Calculated properties

[BEEF-vdW on rescaled rev-vdW-DF2 geometries] Mg in place of one Rh atom 3.7 Å below the Rh(100) surface (remark: the same calculation in rev-vdW-DF2 missed its lab check on pure metals): substitution energy of Mg for Rh relative to bulk Mg and bulk Rh = -0.72 eV
[HSE06 (relaxed in HSE06)] H_i in amorphous InGaZnO4 with a low mass density of 5.53 g/cm³, 168-atom model no. 2 (remark: a learned potential made the glass; not checked against measurements; the RPA puts such levels lower in energy): position of the (+1/-1) defect level below the bottom of the conduction band (energetically most favourable site for each charge, hydride centres only at -1) = -0.84 eV, EC − ε(+1/-1) with each charge state at its lowest-energy site = -0.54 eV
[r²SCAN+rVV10//rev-vdW-DF2] reaction Mo(CH2CHCH2)Cp(CO)2* → Mo(cyclo[CCHCHCHCH])(CH2CHCH2)(CO)2* + H* on Mo(110) precovered with 1.7 (Cp) per nm², 1.75 nm² surface supercell (remark: the same calculation in rev-vdW-DF2 missed its lab check on clean surfaces' barriers): ETS − E(gas-phase reactant) = -4.45 eV, transition-state destabilization relative to the clean surface, both energies referenced to the gas (positive = less stable) = 0.19 eV
[optB88-vdW//rev-vdW-DF2] SiBr2N(CH3)2(ads) → N(CH3)2(ads) + SiBr2(ads) on Si-terminated t-WSi2(112) (remark: the same calculation in rev-vdW-DF2 missed its lab check): forward activation barrier from the adsorbed reactant = 0.18 eV
[r²SCAN+rVV10] adsorbate-free Ru (0001) facet, surface Ru atom (bonded to 9 Ru, and to 2 C of the adsorbate; level with the adsorbate-free surface's top heavy atom; one of 2 alike) beside intact adsorbed pyridine, adsorbate coverage of 0.99 per nm²: shortest Ru-Ru bond distance = 2.60 Å, longest Ru–Ru bond length = 2.77 Å, smallest r(Ru–C) to the adsorbed species = 2.15 Å, longest surface–adsorbate Ru–C bond = 2.48 Å
[LAK on r²SCAN geometries] indium zinc oxide (amorphous, 2 In per 1 Zn), O atom (bonded to 3 In; 2.74 Å from the defect) at an O vacancy holding one H (charge +1; as H on metal; the missing O was bonded to 3 In; nearest metals In at 1.8 Å, In at 2.1 Å, In at 3.5 Å, In at 3.6 Å and In at 3.6 Å) (remark: such values missed their lab check; a learned potential made the glass; includes a lasting rearrangement of the glass): NQCC C_Q for ¹⁷O = 4.89 MHz
[LC-ωPBE-D3(BJ)/SMD//B3LYP-D4] the aqueous cleavage of the Si-N bond of SiF3-NHSiH3 (a cluster model of silicon nitride) by NH2OH (by its O), 3 further explicit waters, etchant at 1 mol/L, associative path (remark: this method missed its lab check): complexation free energy at 25 °C (reactant complex minus separated reactants) = 27.0 kJ/mol, relative Gibbs energy of intermediate 1 (adduct, 25 °C, separated reactants = 0) = 17.7 kJ/mol, free energy of the hydrogen-transfer transition state TS2 with respect to the isolated reactants at 25 °C = 22.7 kJ/mol, ΔG of the second intermediate vs. separated reactants (adduct, 25 °C) = -21.3 kJ/mol, ΔG‡ for Si-O bond formation via TS3 measured from the separated reactants at 25 °C = 18.2 kJ/mol, G(INT3, adduct) − G(separated reactants) at 25 °C = 4.2 kJ/mol
[harmonic transition-state theory on r²SCAN+rVV10//rev-vdW-DF2] surface reaction OSiO_ads → SiO_ads + O_ads on CoAl(110), Al/Co termination (remark: the same calculation in rev-vdW-DF2 missed its lab check on barriers; the slab's lower magnetic state isn't used): log10 kf(200 °C) in s⁻¹ = 10.0, log10 kf(300 °C) in s⁻¹ = 10.5, log10 kf(400 °C) in s⁻¹ = 10.9, log10 of the reverse rate coefficient in s⁻¹ per surface site at 300 °C, for unit coverages of the reacting species = 10.5
[optB88-vdW//rev-vdW-DF2] adsorbed cyclo[CCCHCHCHCHCHCH] on the Si-terminated IrSi(011) surface (axes b < a < c) (remark: the same calculation in rev-vdW-DF2 missed its lab check): formation energy relative to CH4(g) and H2(g) = 9.76 eV
[r²SCAN + spin-orbit coupling + Boltzmann transport] γ-MoNi3, with lattice parameters ordered a < b (remark: the same calculation in r2SCAN missed its lab check): λa at 295 K, electron mean free path from (ρλ)_a/ρph,a = 4.30 nm, phonon-limited electron mean free path at 295 K along the b axis, calculated as ρλ divided by the phonon-limited resistivity = 4.82 nm, phonon-limited electron mean free path at 295 K along the c axis, calculated as ρλ divided by the phonon-limited resistivity = 4.64 nm, current-weighted electron mean free path along the a axis at 295 K = 5.18 nm, λe along b (current-weighted, T = 295 K) = 5.22 nm, current-weighted average electronic mean free path in the c direction at 295 K = 5.84 nm
[ωB97M-V//ωB97X-D3(BJ)] loss of Br⁻ from NbOBr on gas-phase electron attachment to leave neutral NbO (remark: not checked against measurements): thermodynamic threshold (T = 0 K) = 0.64 eV
[r²SCAN+rVV10] Sn-doped polar orthorhombic ZrO2 (Pca2₁) with Sn on 6.25% of cation sites, zero external stress, random alloy modelled by one Zr30Sn2O64 SQS: cell volume divided by the number of cation sites = 33.90 Å^3, mean polar shift of the anions from ideal fluorite positions = 0.279 Å
[r2SCAN] CsCl-type LuPd [Pm-3m] (remark: not checked against measurements): electron-phonon coupling strength λ = 0.289, transport EPC constant λtr = 0.353, Allen-Dynes logarithmic average phonon frequency = 9.17 meV
[PBEsol + Landauer transport] Σ9 (221)[1-10] symmetric tilt grain boundary in CsCl-type RhAl (remark: the same calculation in r2SCAN missed its lab check on pure metals' clean boundaries): area-specific resistance = 2.22 fΩ m², mean electron reflection probability = 48.8 %, G/A (Landauer) = 0.2201 ×10¹⁵ S/m²
[r²SCAN with semicore states] indium gallium oxide (amorphous, 2 In per 1 Ga), O atom (bonded to 2 In and 1 Ga at 1.83 to 2.11 Å), pristine structure from quench run 2 (remark: such values missed their lab check; a learned potential made the glass): NQCC C_Q for ¹⁷O = 4.45 MHz
[ωB97X-D3(BJ)] gaseous GaH3(OMe2), name: (dimethyl ether)trihydridogallium: centre-to-ligand Ga–H distance = 1.576 Å, r(Ga-O) = 2.133 Å, smallest H–Ga–H valence angle = 118 °, largest angle subtended at Ga by two H atoms = 120 °, θ_min(H–Ga–O) = 96 °, maximum bond angle θ(H-Ga-O) = 98 °
[RPBE + harmonic transition-state theory on rescaled rev-vdW-DF2 geometries and vibrations] inward O diffusion at Ir(111), 10.3 oxygen adatoms per square nanometer (6 per cell), all left on the surface but the most weakly bound, which moves from its best surface site to its best buried site no deeper than 2.15 Å (remark: not checked against measurements; the saddle leads to a state with a displaced host atom): lg(k/s⁻¹) at 200 °C = -10.8, lg(k/s⁻¹) at 300 °C = -6.6, lg(k/s⁻¹) at 400 °C = -3.7
[transition-state theory on rev-vdW-DF2//r²SCAN+rVV10] bare W(110), reaction HfCp2Me2 → Hf(C5H5)2Me* + Me* (HfCp2Me2 = bis(cyclopentadienyl)dimethylhafnium) at a full inhibitor layer of butanal (bound by butanal → C4H7O* + ½ H2; 4.0 per nm²), less one molecule per cell,, 1.48 nm² cell, gas at 10 Pa (remark: not checked against measurements; a higher saddle may lie on the way; from a constrained structure, not a true saddle; other bonds change too; the inhibitors move aside, over an unknown barrier; the top may be a constrained point on the way into the layer; with estimated vibrations): log10 of the net rate per site in s⁻¹ at 150 °C, for this reaction in the absence of competing ones = 0.3, log10 of the net rate per site in s⁻¹ at 250 °C, for this reaction in the absence of competing ones = -0.2, log10 of the net rate per site in s⁻¹ at 350 °C, for this reaction in the absence of competing ones = -2.1
[ωB97M-V//ωB97X-D3(BJ)] polar dissociation of an isolated Rh(SiH3)(CO)2 molecule to Rh(CO)2⁻ and SiH3⁺ by electron impact (remark: not checked against measurements): thermodynamic threshold (T = 0 K) = 9.07 eV
[rev-vdW-DF2] solid Zr(C16H34N2O2)(OiPr)2 (C16H34N2O2 has SMILES CN(CCN(C)CC([O-])C(C)(C)C)CC([O-])C(C)(C)C), molecular crystal, space group P-1, 2 formula units per primitive cell, hypothetical packing copied from the Ti analogue: ρ = 1.249 g/cc
[RPBE on r²SCAN geometries] substitutional silicon on an tantalum site in a-Ta2N, unweighted average over sites (remark: not checked against measurements; a learned potential made the glass): formation energy of the substitutional atom, bulk Si and Ta references = 1.11 eV
[ωB97M-V//r²SCAN+rVV10] anatase TiO2(101) without adsorbates, etch step CHF3(g) → CHF2 (on 1 O and 1 Ti) + F (on 1 Ti) (CHF3 breaking its C-F bond), surface unit cell of 1.16 nm² (remark: not checked against measurements): E_ads before reaction (negative = bound) = -0.51 eV, reaction energy relative to the separated reactants = -1.30 eV
[r²SCAN+rVV10] polar orthorhombic (Pca21) HfO2, (111) film at -1% biaxial strain, uniform polarization reversal through the tetragonal structure: V/N_cation at the transition state = 32.96 Å^3, theoretical bandgap (at the transition state) = 5.3 eV
[HSE06 (partly with r²SCAN force constants) + T-matrix and Boltzmann transport] cubic diamond (C), boron at a substitutional site, BTE-RTA, T = 300 K, q = -1, n_def = 1e20 cm⁻³, carrier-phonon scattering not included (remark: the same calculation in r2SCAN missed its lab check on dopants that give free carriers): cut-off frequency below which phonon modes account for 50% of the lattice heat conduction = 12 THz, phonon MFP at 50% thermal conductivity accumulation = 630 nm
[detailed balance with unit sticking on optB88-vdW//rev-vdW-DF2] SiF4 adsorbed on Ni-terminated δ-Ni2Si(100) (axes b < a < c) (remark: the same calculation in rev-vdW-DF2 missed its lab check on binding energies): log10 of the thermal desorption rate constant k_des in s⁻¹ at 200 °C = 11.8, log10 of the thermal desorption rate constant k_des in s⁻¹ at 300 °C = 12.2, log10 of the thermal desorption rate constant k_des in s⁻¹ at 400 °C = 12.5
[HSE06 on r²SCAN geometries] amorphous indium gallium zinc oxide with an atomic ratio of In:Ga:Zn = 4:2:3, O atom (bonded to 2 In and 2 Zn; 2.92 Å from the defect) at interstitial H (charge +1; as a hydroxyl; nearest metals Zn at 2.3 Å, Zn at 2.4 Å, Zn at 2.8 Å, In at 2.9 Å and Zn at 2.9 Å) (remark: such values missed their lab check; a learned potential made the glass; the sign means little, as η is near 1): NQCC C_Q for ¹⁷O = -1.32 MHz
[a collision-limit estimate on PBE0-D3(BJ)] the gas-phase reaction Ru(CO)4(PF3) → Ru(CO)3(PF3) + CO (remark: not checked against measurements): log10 of an upper bound on the high-pressure rate constant in s⁻¹ at 200 °C = 0.9, log10 of an upper bound on the high-pressure rate constant in s⁻¹ at 300 °C = 3.8, log10 of an upper bound on the high-pressure rate constant in s⁻¹ at 400 °C = 5.8
[rev-vdW-DF2] cyclo[C(CHCH3)CHCHCHCH] adsorbed on Si-terminated CoSi2(111) precovered with 16.1 Si per nm², 1.49 nm² surface supercell: shortest adsorbate-to-substrate C–Si bond distance = 1.96 Å, maximum C-C bond length within the adsorbate = 1.53 Å
[rev-vdW-DF2] reaction Ti(CH3CH(CH3)O)* → Ti* + CH3CH(CH3)O* on Al-terminated γ-TiAl(110) (remark: this method puts whole depositions too far uphill): ΔE of reaction with adsorbates at infinite separation = 0.64 eV
[HSE06 (partly with r²SCAN force constants) + T-matrix and Boltzmann transport] zinc-blende GaP, tin substitutional on gallium, q = +1, no scattering by free electrons or holes (remark: the same calculation in r2SCAN missed its lab check on dopants that give free carriers; the defect's scattering is probably a little low): κph (T = 300 K, n_def = 1 × 10¹⁷ cm⁻³) = 114 W m-1 K-1, phonon thermal conductivity at room temperature and a defect density of 1 × 10¹⁸ cm⁻³ = 112 W m-1 K-1, phononic thermal conductivity at room temperature with 1 × 10¹⁹ defects per cubic centimetre = 100 W m-1 K-1, kph (300 K, defect conc. 1e20 cm⁻³) = 62.3 W m-1 K-1, κ_lat(300 K) at a defect concentration of 1×10²¹ cm⁻³ = 27.7 W m-1 K-1
[transition-state theory on r²SCAN+rVV10] amorphous SiO2 surface bearing 4.1 OH groups per nm², reaction O-H* + Hf(MeCp)2Me2 → O-Hf(MeCp)2Me* + CH4 (Hf(MeCp)2Me2 = dimethylbis(methylcyclopentadienyl)hafnium) at a full inhibitor layer of (dimethylamino)trimethylsilane (bound by SiMe3(NMe2) + H* → SiC3H9* + C2H7N; 2.8 per nm²), less one molecule per cell,, 1.45 nm² supercell, gas pressure 10 Pa (remark: not checked against measurements; one patch of a glass that a learned potential made; the slab has a lower form; with estimated vibrations): Arrhenius parameter Ea for the rate constant from the adsorbed state at 250 °C = 1.09 eV, log10(A / s⁻¹) for the reaction from the adsorbed state at 250 °C = 12.2, log10 of the first-order rate constant for reaction of the adsorbed species, in s⁻¹, at 250 °C = 1.7, log10 of the rate constant of the reverse reaction in s⁻¹ at 250 °C = -5.6, log10 of the reaction probability at 250 °C = -9.7
[r²SCAN+rVV10] isolated Ti atom on substrate-free 1T-PtSe2 single layer with a cross-layer Se vacancy pair on nearest-neighbour top and bottom sites, at its final position after adsorption (remark: this method missed its lab check): distance of the atom from the monolayer mid-plane = 1.14 Å